Computed values

harmonic transition-state theory on RPBE//rev-vdW-DF2 gives the reaction Ru(C6H6)(tmm)* → Ru(CH2C(CH)CH2)(C6H6)* + H* on Ru(0001) precovered with 7.5 CO per nm² (1.59 nm² cell, tmm: trimethylenemethane) (remark: any barrier to entering the layer is left out; may be too fast, as any rise to the separated fragments isn't counted) a log10 of the reaction probability per collision from the gas (300 °C, if the layer doesn't block it) of -16.4.
harmonic transition-state theory on rev-vdW-DF2 predicts that Al(CH<sub>3</sub>)<sub>2</sub>Cl* → Al(CH<sub>3</sub>)<sub>2</sub>* + Cl* on Al-terminated Al<sub>3</sub>Ti(110) with 10.0 Cl nm⁻² preadsorbed (A = 1.4 nm²) (remark: this method missed its lab check on clean surfaces' barriers; the surface itself rearranges; counts from the reactant's rearranged layer; may include a further rebuilding of the surface; may be too fast, as any rise to the separated fragments isn't counted) has a log10 of the reaction probability per collision from the gas (300 °C, if the layer doesn't block it) of -29.5.
harmonic transition-state theory on r2SCAN+rVV10//rev-vdW-DF2 predicts that the dissociation of Ti(CH<sub>3</sub>)Cl<sub>3</sub>* into Ti(CH<sub>3</sub>)Cl<sub>2</sub>* and Cl* on the Si-terminated C54 TiSi<sub>2</sub>(111) surface precovered with 17.6 H atoms/nm² (A = 1.36 nm²) (remark: the same calculation in rev-vdW-DF2 missed its lab check on clean surfaces' barriers; the layer has a lower arrangement that the search missed; the barrier may be far too high, as the path may not begin at the reactant's lowest pose; the saddle has no imaginary mode on a rigid slab; the surface itself rearranges; the search may have missed a lower arrangement of the layer; may include a further rebuilding of the surface; may be too fast, as any rise to the separated fragments isn't counted) has a log10 of the reaction probability per collision from the gas (300 °C, if the layer doesn't block it) of -8.8.
harmonic transition-state theory on RPBE//rev-vdW-DF2 predicts that the reaction Pt(CH3)2(CO)2* → Pt(CH3)(CO)2* + CH3* on Si-terminated PtSi(011) (axes b < a < c) precovered with 5.7 I per nm² (A = 1.58 nm²) (remark: the surface itself rearranges; the layer rearranges into a higher form than its reference, and a lower one may exist; may be too fast, as any rise to the separated fragments isn't counted) has a log10 of the reaction probability per collision from the gas (300 °C, if the layer doesn't block it) of -38.4.
harmonic transition-state theory on RPBE//rev-vdW-DF2 predicts that Si<sub>3</sub>H<sub>8</sub>(ads) → SiH<sub>3</sub>SiH<sub>2</sub>(ads) + SiH<sub>3</sub>(ads) on NiSi<sub>2</sub>(111) (Si termination, Cl precoverage 8.7 nm⁻²) (A = 1.15 nm²) (remark: the surface itself rearranges; no saddle, and the path may rise further) has a log10 of the reaction probability per collision from the gas (300 °C, if the layer doesn't block it) of -35.6.
harmonic transition-state theory on r2SCAN+rVV10//rev-vdW-DF2 gives the reaction Rh(cod)(Cp)* → Rh(Cp)* + cod* on Rh(211) precovered with 7.3 CO per nm² (1.78 nm² cell, cod: 1,5-cyclooctadiene) (remark: the same calculation in rev-vdW-DF2 missed its lab check on clean surfaces' barriers; the barrier may be far too high, as the path may not begin at the reactant's lowest pose; DFT didn't follow the whole path; the slab's lower magnetic state isn't used; may be too fast, as any rise to the separated fragments isn't counted) a log10 of the reaction probability per collision from the gas (300 °C, if the layer doesn't block it) of 0.0.
harmonic transition-state theory on RPBE//rev-vdW-DF2 predicts that the reaction ScCp2Cl* → Sc(cyclo[CCHCHCHCH])CpCl* + H* on Al/Sc-terminated Al3Sc(111) precovered with 5.4 C2H5 per nm² (A = 2.03 nm²) (remark: the barrier may be too high, as the path starts above the reactants' lowest state; may be too fast, as any rise to the separated fragments isn't counted) has a log10 of the reaction probability per collision from the gas (300 °C, if the layer doesn't block it) of -38.2.
harmonic transition-state theory on optB88-vdW//rev-vdW-DF2 predicts that the reaction Ni(tmeda)Cl2* → Ni(CH3N(CH2)CH2CH2N(CH3)CH3)Cl2* + H* on Al/Ni-terminated NiAl(110) precovered with 21.9 Ni per nm² (1.64 nm² cell, tmeda: tetramethylethylenediamine) (remark: the same calculation in rev-vdW-DF2 missed its lab check on clean surfaces' barriers; the program warned about an electronic state; may be too fast, as any rise to the separated fragments isn't counted) has a log10 of the reaction probability per collision from the gas (300 °C) of 0.0.
harmonic transition-state theory on RPBE//rev-vdW-DF2 predicts that the reaction Ir(MeCp)(cod)* → Ir(cyclo[C(CH2)CHCHCHCH])(cod)* + H* on Ir(211) precovered with 5.5 H per nm² (1.82 nm² cell, cod: 1,5-cyclooctadiene) (remark: the barrier may be far too high, as the path may not begin at the reactant's lowest pose; any barrier to entering the layer is left out; may be too fast, as any rise to the separated fragments isn't counted) has a log10 of the reaction probability per collision from the gas (300 °C, if the layer doesn't block it) of -17.9.
harmonic transition-state theory on r2SCAN+rVV10//rev-vdW-DF2 gives RuH<sub>2</sub>(PF<sub>3</sub>)<sub>4</sub>(ads) → RuH<sub>2</sub>(PF<sub>3</sub>)<sub>3</sub>(ads) + PF<sub>3</sub>(ads) on RuAl(100) (Al termination, H precoverage 13.6 nm⁻²) (A = 1.61 nm²) (remark: the same calculation in rev-vdW-DF2 missed its lab check on clean surfaces' barriers; any barrier to entering the layer is left out; only an estimate, as no saddle converged; may be too fast, as any rise to the separated fragments isn't counted) a log10 of the reaction probability per collision from the gas (300 °C, if the layer doesn't block it) of 0.0.
harmonic transition-state theory on RPBE//rev-vdW-DF2 predicts that the reaction SiH3CH3* → SiH2CH3* + H* on Ru/Si-terminated CsCl-type RuSi(110) precovered with 14.4 Si per nm² (0.97 nm² cell) has a log10 of the reaction probability per collision from the gas (300 °C) of -13.0.
harmonic transition-state theory on optB88-vdW//rev-vdW-DF2 predicts that the fragmentation of adsorbed SiHCl<sub>3</sub> into adsorbed SiCl<sub>3</sub> and one hydrogen adatom on the Si-terminated (112) face of tetragonal MoSi<sub>2</sub> with silicon predeposited at an areal density of 16.9 atoms/nm² (A = 1.24 nm²) (remark: the same calculation in rev-vdW-DF2 missed its lab check on clean surfaces' barriers; the layer has a lower arrangement that the search missed; the surface itself rearranges; counts from the reactant's rearranged layer; may be too fast, as any rise to the separated fragments isn't counted) has a log10 of the reaction probability per collision from the gas (300 °C) of -1.7.
harmonic transition-state theory on optB88-vdW//rev-vdW-DF2 gives SiH<sub>3</sub>CH<sub>3</sub>* → SiH<sub>2</sub>CH<sub>3</sub>* + H* on Ni/Si-terminated NiSi(111) with 1.9 Cp/nm² preadsorbed (A = 1.54 nm²) (remark: the same calculation in rev-vdW-DF2 missed its lab check on clean surfaces' barriers; any barrier to entering the layer is left out) a log10 of the reaction probability per collision from the gas (300 °C, if the layer doesn't block it) of -2.2.
harmonic transition-state theory on optB88-vdW//rev-vdW-DF2 predicts that the reaction Si2Cl6* → 2 SiCl3* on Ni-terminated δ-Ni2Si(100) (axes b < a < c) precovered with 3.8 Cl per nm² (1.05 nm² cell) (remark: the same calculation in rev-vdW-DF2 missed its lab check on clean surfaces' barriers; the barrier may be too high, as the path starts above the reactants' lowest state; the surface itself rearranges; the layer rearranges into a higher form than its reference, and a lower one may exist; any barrier to entering the layer is left out; only an estimate, as no saddle converged; may be too fast, as any rise to the separated fragments isn't counted) has a log10 of the reaction probability per collision from the gas (300 °C, if the layer doesn't block it) of -0.1.
harmonic transition-state theory on rev-vdW-DF2 gives the loss of one O atom from adsorbed HCOOH to the Mo(321) surface, leaving CHOH* and O*, at a N(CH<sub>3</sub>)<sub>2</sub> precoverage of 3.6 per nm² (A = 1.11 nm²) (remark: this method missed its lab check on clean surfaces' barriers; any barrier to entering the layer is left out) a log10 of the reaction probability per collision from the gas (300 °C, if the layer doesn't block it) of 0.0.
harmonic transition-state theory on r2SCAN+rVV10//rev-vdW-DF2 gives the elementary step AlCl3* → AlCl2* + Cl* on CoAl(110) (Al/Co termination) precovered with 6.6 Cl nm⁻² (0.91 nm² of surface per periodic cell) (remark: the same calculation in rev-vdW-DF2 missed its lab check on clean surfaces' barriers; the saddle has no imaginary mode on a rigid slab; the energy of spin polarization is rev-vdW-DF2's; the layer rearranges into a higher form than its reference, and a lower one may exist; any barrier to entering the layer is left out; the slab's lower magnetic state isn't used; may be too fast, as any rise to the separated fragments isn't counted) a log10 of the reaction probability per collision from the gas (300 °C, if the layer doesn't block it) of -3.2.